HSE06 run on NaGe3N4 (Pbca) finished: theoretical minimum direct band gap = 3.72 eV
r2SCAN+rVV10 run on chalcopyrite BeN₂Sn finished: shear modulus = 101 GPa, modulus of elasticity = 254 GPa
PBEsol run on CaPd2In (Fm-3m) finished: enthalpy of formation = -0.65 eV per atom
r²SCAN run on PaOs3B (Pm-3m), (221) surface finished: γ_surf = 2.78 J/m^2
Boltzmann equation in r2SCAN, with Bi's mass set to 121.8 run on Bi₃Cd₃Cu₉S₁₃Sn (R3, #146), temperature: 300, mass of: Bi, mass: 121.8 finished: share of κ_lat due to interband phonon tunnelling at 300 K (r2SCAN, Boltzmann equation, mass substitution on one element) = 27.17 %, four-phonon scattering fraction for heat-carrying modes at 300 K from the Boltzmann transport equation with r2SCAN and an altered atomic mass for one element = 13.9 %, Λ50 at 300 K (phonon BTE, r2SCAN, mass of one element changed) = 32.6 nm, a-axis lattice thermal conductivity κ_lat at 300 K with mass substitution on one element (r2SCAN, phonon BTE) = 0.84 W/(m·K), b-axis lattice thermal conductivity at 300 K (BTE, r2SCAN) with the atomic mass of one element changed = 0.84 W/(m·K), lattice thermal conductivity along the c axis at 300 K (BTE, r2SCAN, one element's mass modified) = 0.85 W/(m·K)
r²SCAN run on C₄OSi₄ (P-3m1, #164) finished: enthalpy of formation = -0.62 eV per atom
r²SCAN run on HfO₁₆Zr₇ (I-4m2, #119) finished: D_calc = 6.58 g/cm3, decomposition energy (negative if stable) = 29 meV atom⁻¹, cohesion energy = 7.54 eV per atom
strained cells' levels (r2SCAN, without spin-orbit coupling) run on Ag₃P₆Si₃Sn₂ (I-43m, #217), temperature: 600, bands: hse06, carriers: holes, doping: 19 finished: valence-band deformation potential = 3.7 eV
r2SCAN+rVV10 run on Al₂As₄InTl (I-4, #82) finished: incompressibility = 66 GPa
Boltzmann transport in two models of scattering (r2SCAN's bands fitted to HSE06's, with spin-orbit coupling) run on YAs (P-6m2) finished: two-signed S(600 K) = 5 uV/K
r2SCAN+rVV10 run on SSe₃Tc₂ (P-1, #2) finished: V/N = 20.1 Å³/atom
r²SCAN run on ScTc₄Zr (P6₃mc, #186) finished: net spin moment = 0.00 μB per atom